Simulation summary

Nd$_{6}$Mg$_{23}$C (Fm-3m, cubic) by DFT-r2SCAN → reflectivity at 450 nm 72 %, reflectivity at 550 nm 63 %, reflectivity at 633 nm 65 %, reflectivity at 650 nm 65 %
Co$_{2}$Pt (I4$_{1}$/amd, tetragonal) by DFT-r2SCAN → mean atomic volume 13 Å³ per atom
In$_{2}$(CN$_{2}$)$_{3}$ (R-3c, rhombohedral) by DFT-r2SCAN → m$_{h}$ (∥ ab) 3.3 mₑ, m$_{h}$* along c 2.2 mₑ
CaY$_{2}$S$_{4}$ (Pnma, orthorhombic) by DFT-r2SCAN → yttrium 4d occupation number per atom 1.7, sulfur 3p occupation number per atom 4.9, band center ε_3p − E$_{VBM}$ of occupied S states -1.88 eV
MnCo$_{2}$InN (P4/mmm, tetragonal) by DFT-r2SCAN → elastic constant C$_{11}$ 281 GPa, elastic constant C$_{12}$ 142 GPa, elastic constant C$_{13}$ 96.8 GPa, elastic constant C$_{33}$ 373 GPa, elastic constant C$_{44}$ 63.8 GPa, elastic constant C$_{66}$ 114 GPa
RbNaZnBr4 (P21/m) by r2SCAN+rVV10 → absolute value of eQV_zz/h at the sodium nucleus 1.33 MHz, highest Na NQR frequency 0.670 MHz, electric field gradient V$_{zz}$ at Zn -1.10 ×10²¹ V/m², asymmetry parameter of the electric field gradient at Zn 0.74, absolute value of eQV_zz/h at the zinc nucleus 3.25 MHz, highest Zn NQR frequency 0.898 MHz
C$_{14}$H$_{18}$BrClN$_{2}$ (P-1, triclinic) by r2SCAN+rVV10 → elastic constant C$_{44}$ 5.6 GPa, elastic constant C$_{55}$ 5.1 GPa, elastic constant C$_{66}$ 7.9 GPa, elastic constant C$_{14}$ -1.6 GPa, elastic constant C$_{15}$ -2.3 GPa, elastic constant C$_{16}$ 2.8 GPa
Rb$_{2}$MgAt$_{4}$ (I4/mmm, tetragonal) by r2SCAN shifted to the HSE06 gap with spin–orbit coupling → calculated absorption edge offset above E$_{g}$ 0.19 eV, energy at which direct absorption first reaches 10 per micrometre 3.63 eV, α$_{dir}$(589 nm) 0.00 per μm, ideal PCE at 0.5 μm absorber thickness (direct transitions only) 17.1 %